First-principles data

We ran optB88-vdW//rev-vdW-DF2 on adsorbed NH<sub>3</sub> + adsorbed Cl → adsorbed NH<sub>2</sub> + adsorbed HCl on Al-terminated θ-CuAl<sub>2</sub>(001) (remark: not checked against measurements) and found that its reaction energy E<sub>rxn</sub>, non-interacting separate adsorbates is 1.09 eV.
When the elementary step MoOF<sub>4</sub>* + Si* → MoOF<sub>3</sub>* + SiF* on Mo(110) is calculated with r2SCAN+rVV10//rev-vdW-DF2 (remark: this method puts whole depositions too far uphill), the reaction energy E<sub>rxn</sub>, non-interacting separate adsorbates is -0.73 eV.
When the reaction MoO2Cl2 → MoO2Cl* + Cl* at a full inhibitor layer of 3-hexyne (bound by hexyne → C6H9* + ½ H2; 3.2 per nm²), less one molecule per cell, on pristine Ru(0001) (1.57 nm² supercell) is calculated with r2SCAN+rVV10 (remark: not checked against measurements), the ΔE<sub>r</sub> for forming the adsorbed products from the non-interacting reactants is -2.79 eV.
We ran r2SCAN+rVV10 on the reaction O-H* + Ru(EtCp)2 → O-Ru(EtCp)* + EtCpH (Ru(EtCp)2 = bis(ethylcyclopentadienyl)ruthenium) on methylated amorphous SiO2 (a model of SiOCH), with 2.8 Si-CH3 and 1.4 OH per nm² (1.45 nm² cell) (remark: not checked against measurements; one patch of a glass that a learned potential made; the slab may have a lower form) and found that its ΔE<sub>r</sub> for forming the adsorbed products from the non-interacting reactants is 0.25 eV, its reaction energy including product desorption, relative to the separated reactants is 1.98 eV and its desorption energy E<sub>des</sub> of the gas-phase product is 1.73 eV.
We ran RPBE//rev-vdW-DF2 on the surface reaction CH<sub>2</sub>NH(a) → CHNH(a) + H(a) on the N termination of ε-TaN(10-11) (remark: not checked against measurements) and found that its reaction energy E<sub>rxn</sub>, non-interacting separate adsorbates is -0.53 eV.
When MoO(OH)Cl<sub>2</sub>(ad) → MoO<sub>2</sub>Cl<sub>2</sub>(ad) + H(ad) on β-Mo<sub>2</sub>N(001) (Mo/N-terminated) is calculated with RPBE//rev-vdW-DF2 (remark: this method puts whole depositions too far uphill), the reaction energy E<sub>rxn</sub>, non-interacting separate adsorbates is -0.57 eV.
When breakdown of CCCCC already adsorbed on Al-terminated Al<sub>3</sub>Ti(110) into CCCC* and adsorbed C is calculated with optB88-vdW//rev-vdW-DF2 (remark: not checked against measurements), the reaction energy E<sub>rxn</sub>, non-interacting separate adsorbates is 0.61 eV.
When the reaction Rh(acac)(CO)2* + O* → Rh(acac)(CO)* + CO2* on Rh(211) (acac: acetylacetonate) is calculated with RPBE//rev-vdW-DF2 (remark: this method puts whole depositions too far uphill), the reaction energy E<sub>rxn</sub>, non-interacting separate adsorbates is 0.68 eV.
When the reaction Be (adatom) + Ga (top layer) → Be (top layer) + Ga (adatom) (an adatom's exchange into the top layer) on clean (10-10)-oriented GaN surface (1.32 nm² surface cell) is calculated with RPBE//r2SCAN+rVV10 (remark: not checked against measurements), the energy of the products relative to the reactants is -2.25 eV.
We ran HSE06-D3(BJ)//r2SCAN+rVV10 on the reaction SbH3(g) → SbH2* + H* (dissociative adsorption) at two neighbouring rebonded atoms at a step's foot (bare Si and bare Si) on clean Si(001)-2×1 with rebonded SB steps (4.73 nm² cell) (remark: not checked against measurements; a structure isn't fully relaxed; the steps were kept buckled, though a level form with spins is lower in some methods) and found that its energy change on going from the separated reactants to the product is -2.93 eV.
When the reaction Si-Si + HF → Si-F + H-Si of one molecule with one Si-Si bond in silicon-rich a-SiN:H ([H] = 13 at.%, cell composition Si<sub>52</sub>N<sub>56</sub>H<sub>16</sub>) (at one 2.44 Å bond picked for a low product, with the attacked Si bonded to 3 N and 1 Si, and the leaving Si to 3 N and 1 Si at angles of 90°, 114° and 119° to the bond) is calculated with PBE0-D3(BJ) on r2SCAN+rVV10 geometries (remark: the same calculation in r2SCAN+rVV10 missed its lab check on reaction energies; the glass is a bond-switching model), the E(product) − E(empty glass) − E(free molecule) is -1.59 eV.
We ran RPBE//rev-vdW-DF2 on cyclo[C(CH<sub>3</sub>)(SiCl<sub>2</sub>)CHCHCHCH]* decomposition to adsorbed methylcyclopentadienyl and SiCl<sub>2</sub>* over Si-terminated PtSi(011) (indexed with b < a < c) (remark: not checked against measurements) and found that its reaction energy E<sub>rxn</sub>, non-interacting separate adsorbates is 0.08 eV.
We ran optB88-vdW//rev-vdW-DF2 on the Langmuir–Hinshelwood reaction IrCl(CO)<sub>3</sub>* + SiH<sub>3</sub>* → Ir(CO)<sub>3</sub>* + SiH<sub>3</sub>Cl* on the Si termination of IrSi(011) (axis convention b < a < c) (remark: this method puts whole depositions too far uphill) and found that its reaction energy E<sub>rxn</sub>, non-interacting separate adsorbates is 0.77 eV.
When Cl transfer from adsorbed cyclo[CH(SiCl)CHCHCHCH] to the Si-terminated tetragonal MoSi<sub>2</sub>(112) surface to form adsorbed cyclo[CH(Si)CHCHCHCH] is calculated with RPBE//rev-vdW-DF2 (remark: not checked against measurements; the surface itself rearranges), the reaction energy E<sub>rxn</sub>, non-interacting separate adsorbates is -0.43 eV.
When the reaction Ru(tmm)(CO)3 → C7H5O3Ru* + H* (by C-H scission; Ru(tmm)(CO)3 = tricarbonyl(trimethylenemethane)ruthenium) at a full inhibitor layer of 3-hexyne (bound by hexyne → C6H9* + ½ H2; 3.4 per nm²) on pristine W(110) (1.48 nm² supercell) is calculated with rev-vdW-DF2//r2SCAN+rVV10 (remark: not checked against measurements), the ΔE<sub>r</sub> for forming the adsorbed products from the non-interacting reactants is 1.69 eV.
We ran r2SCAN+rVV10//rev-vdW-DF2 on the reaction W((CH3)3CN)* → W(CH3C(CH2)(CH3)N)* + H* on Si-terminated tetragonal WSi2(112) (remark: this method puts whole depositions too far uphill) and found that its reaction energy E<sub>rxn</sub>, non-interacting separate adsorbates is -0.20 eV.
We ran rev-vdW-DF2 on surface decomposition of CH<sub>2</sub>NH<sub>2</sub>* to CHNH<sub>2</sub>* + H* on the Si termination of NbSi<sub>2</sub>(10-12) (remark: not checked against measurements; the surface itself rearranges) and found that its reaction energy E<sub>rxn</sub>, non-interacting separate adsorbates is 0.22 eV.
We ran rev-vdW-DF2//r2SCAN+rVV10 on the reaction Ru(tmm)(CO)3 → Ru(tmm)(CO)2* + CO* (Ru(tmm)(CO)3 = tricarbonyl(trimethylenemethane)ruthenium) at a full inhibitor layer of benzenethiol (bound by PhSH → C6H5S* + ½ H2; 2.8 per nm²) on bare TiN(100) (1.78 nm² cell) (remark: not checked against measurements; other bonds change too) and found that its ΔE<sub>r</sub> for forming the adsorbed products from the non-interacting reactants is 0.31 eV.
We ran r2SCAN+rVV10//rev-vdW-DF2 on cyclo[CCH<sub>2</sub>CH<sub>2</sub>CHCHCH<sub>2</sub>CH<sub>2</sub>CH]_ad + O_ad → cyclo[CCH<sub>2</sub>CH<sub>2</sub>CCHCH<sub>2</sub>CH<sub>2</sub>CH]_ad + OH_ad on the (211) surface of Ir (remark: not checked against measurements) and found that its reaction energy E<sub>rxn</sub>, non-interacting separate adsorbates is -0.04 eV.
We ran r2SCAN+rVV10//rev-vdW-DF2 on surface decomposition of CH<sub>2</sub>CN* to CHCN* + H* on the Si termination of CoSi<sub>2</sub>(111) (remark: not checked against measurements) and found that its reaction energy E<sub>rxn</sub>, non-interacting separate adsorbates is 0.08 eV.
We ran r2SCAN+rVV10//rev-vdW-DF2 on the reaction Al(CH<sub>3</sub>)<sub>2</sub>BrCl* → Al(CH<sub>3</sub>)BrCl* + CH<sub>3</sub>* on Al-terminated γ-TiAl(110) (remark: this method puts whole depositions too far uphill; the slab's lower magnetic state isn't used) and found that its reaction energy E<sub>rxn</sub>, non-interacting separate adsorbates is -0.26 eV.
We ran r2SCAN+rVV10//rev-vdW-DF2 on the reaction CF3C(O)CC(CF)O* → CF2C(O)CC(CF)O* + F* on Cu(111) (remark: not checked against measurements) and found that its reaction energy E<sub>rxn</sub>, non-interacting separate adsorbates is 0.44 eV.
We ran optB88-vdW//rev-vdW-DF2 on the reaction Ta((CH3)3CN)(N(CH3)2)3* + H* → Ta((CH3)3CN)(N(CH3)2)2* + HN(CH3)2* on Si-terminated TaSi2(10-12) (remark: this method puts whole depositions too far uphill) and found that its reaction energy E<sub>rxn</sub>, non-interacting separate adsorbates is -0.96 eV.
We ran HSE06-D3(BJ)//r2SCAN+rVV10 on the reaction OH* + PhPO3H2 → C6H6O3P* + H2O (with further changes of bonds; PhPO3H2 = phenylphosphonic acid) on a-HfO<sub>2</sub> slab with 6.7 surface OH per nm² (1.19 nm² supercell) (remark: not checked against measurements; one patch of a glass that a learned potential made; the gaseous product is hardly bound there) and found that its ΔE<sub>r</sub> for forming the adsorbed products from the non-interacting reactants is -2.16 eV.